compound  symmetry  case  theory  distance from the B atom to its nearest neighbour, Si (charge 0) [Å]  displacement of the B atom from the lattice site (charge 0) [Å]  distance from the B atom to its nearest neighbour, Si (charge -1) [Å]  displacement of the B atom from the lattice site (charge -1) [Å]  distance from the B atom to its nearest neighbour, Si (charge -2) [Å]  displacement of the B atom from the lattice site (charge -2) [Å]
disilicon dinitride oxide  Cmc2₁, No. 36  B_O defect  DD-RSH-CAM  1.91  0.50  1.86  0.52  1.86  0.58